Computed values

tetragonal HfSi3C2Ge2 (P-4m2)
functional: r2SCAN
enthalpy of formation: 0.06 eV atom⁻¹

triclinic C2H8Cl2N4S2Zn (P-1)
functional: r²SCAN+D3(BJ)
enthalpy of formation: -0.48 eV atom⁻¹